crystal; method; B-H distance in the transition state (breaking bond) [Å]; H-F distance in the transition state (forming bond) [Å]; magnitude of the transition state's imaginary frequency (rigid slab) [cm-1]; net Bader charge on the adsorbate in the transition state [e]; zero-point correction to the forward barrier [eV]
reaction BH3* + F* → BH2* + HF* on the Mo(110) surface; rev-vdW-DF2; 1.82; 1.23; 1114; -1.10; -0.17